crystal, system, method, remark, result
Ni substituting for Si at the (011) twin boundary in MnP-type NiSi, one antisite atom per 0.66 nm², RPBE, not checked against measurements, "segregation energy at the most stable site, relative to a substitutional site in bulk NiSi (negative = favorable segregation) 0.09 eV"
S substituting for Ni at the coincidence interface of Pnma NiSi(010) with Ta-terminated WC-type TaN(0001), "solute in place of Ni, 0.6 Å away from the interface plane, areal density one solute per 1.42 nm², 5:19 cell matching, rotation angle 7.4°, TaN in-plane strains of 3.5% and -3%", r2SCAN, "not checked against measurements; an idealized interface, with no sites tried inside the TaN", E_seg relative to a substitutional site in bulk NiSi (negative if bound) -1.90 eV